Calculated properties

With DFT-r2SCAN, we obtain for nitrogen-site oxygen (O_N) in BC2N (space group P222_1, orthorhombic) (-0.8% (010) epitaxial strain, dopant fraction 1/8) a total magnetic moment per cell of 0.969 μB and a largest on-site spin moment of 0.174 μB.

With r2SCAN+rVV10, we obtain for indium-site lead (Pb_In) (next to 1 As and 3 P) in In6SbAs2P3 (space group P31m, trigonal) (with 16.7% lead) (remark: doubtful) a total magnetic moment per cell of 0.375 μB and a largest on-site spin moment of 0.053 μB.